* Hf2ZrS6 (Cm), -1% strain applied along the [100] axis: HSE06 hybrid DFT calculated Eg (direct) 1.970 eV, strain-induced change in total energy 0.570 meV per atom, uniaxial stress (tension positive) -0.800 GPa
* HfPtS3Se (P3m1): HSE06+D3(BJ) calculated electronic band gap 0.8 eV
* TaAu (Cmme): DFT (PBEsol) wavenumber of the lowest-lying optical phonon at the Brillouin zone centre (negative if imaginary) 46.07 1/cm
* TiV2MoO6 (R3): DFT (PBEsol) C44 126.3 GPa, maximum local spin moment 1.259 Bohr magnetons, ν (Hill average) 0.375, polycrystalline longitudinal sound velocity 7.273 km/s, transverse wave speed cT in a polycrystalline solid 3.257 km/s, ΘD (elastic) 509.5 K